tetragonal (P42/nmc) HfO2, clamped to the polar phase's (111) plane at -1% biaxial strain, in its own lowest orientation; DFT (LDA) (remark: the same calculation in r2SCAN+rVV10 missed its lab check); energy relative to the polar Pca21 film: 64.4 meV per formula unit